Simulation summary

SrV₄O₉ in P4/n, temperature: 600, mass of: Sr, mass: 300.0 by Boltzmann equation in r²SCAN+U, with Sr's mass set to 300 (remark: without scattering by spins) -> b-axis lattice thermal conductivity κl at T = 600 K from Boltzmann transport theory in r2SCAN+U, with one element assigned a different mass 3.34 W/(m K), κL along c at 600 K (r2SCAN+U BTE, modified mass for one element) 1.47 W/(m K)
huntite-type lanthanum iron borate, temperature: 600, mass of: La, mass: 45.0 by Boltzmann equation in r²SCAN+U, with La's mass set to 45 (remark: without scattering by spins) -> b-axis lattice thermal conductivity κl at T = 600 K from Boltzmann transport theory in r2SCAN+U, with one element assigned a different mass 2.70 W/(m K), κL along c at 600 K (r2SCAN+U BTE, modified mass for one element) 2.54 W/(m K)